First-principles data

SiO₂ (space group Pna2₁, No. 33), +3% biaxial strain parallel to (001), zero out-of-plane strain
functional: DFT (PBE)
theoretical band gap: 5.4 eV
experiment: unstrained SiO2 (phase not stated): band gap 9.0 eV (indirect)

Ir-Pt compound Ir₆Pt (space group R3̄m, No. 166)
functional: DFT (PBE)
theoretical band gap: 0.0 eV

ZrTiSi4 (space group F222)
functional: PBE+rVV10L
theoretical band gap: 0.0 eV

Ag-Ni-Sn compound Ag₂NiSn (space group Pmmn, No. 59), external pressure of 10 GPa
functional: DFT (PBEsol)
theoretical band gap: 0.0 eV

Ca3SiSe (space group P3m1)
functional: HSE06 hybrid DFT
theoretical band gap: 1.5 eV

cubic Laves phase HfV₂, -1% equibiaxial strain in (001)
functional: DFT-LDA
theoretical band gap: 0.0 eV
experiment: unstrained HfV2 (C15 Laves (MgCu2 type), Fd-3m): band gap 0 eV (a metal, no gap)

ordered PbTi₀.₅Zr₀.₅O₃ (space group P4/mcc, No. 124)
functional: r2SCAN meta-GGA
theoretical band gap: 2.4 eV

Ti-Ni-Ga compound Ti₆Ni₇Ga₁₆ (space group Fm3̄m, No. 225), external pressure of 1.5 GPa
functional: DFT (PBEsol)
theoretical band gap: 0.0 eV

YZn3PAs2 (space group P-6m2)
functional: PBE0@PBE
theoretical band gap: 2.0 eV

NaBiSeTe (space group R3m)
functional: GW (G₀W₀@PBE)
theoretical band gap: 1.7 eV

ordered Sn₀.₅Si₀.₅O₂ (space group Cmmm, No. 65)
functional: GLLB-SC
theoretical band gap: 4.5 eV

Ta-W-Co compound TaWCo₄ (space group F4̄3m, No. 216), FM ordering
functional: DFT (PBE)
theoretical band gap: 0.0 eV

ordered Ta₀.₃₇₅Nb₀.₆₂₅N (space group P3m1, No. 156), under uniaxial strain of +1.5% in the [0001] direction, other dimensions fixed
functional: r2SCAN meta-GGA
theoretical band gap: 0.0 eV

Mg₂TiGeO₆ (space group R3, No. 146)
functional: PBEsol0
theoretical band gap: 5.6 eV

TaMoCN (space group R3m, No. 160)
functional: DFT (PBEsol)
theoretical band gap: 0.0 eV

Cd₅HgS₂Se₄ (space group P3m1, No. 156), +2.4% biaxial strain parallel to (0001), zero out-of-plane strain
functional: DFT (PBE)
theoretical band gap: 0.2 eV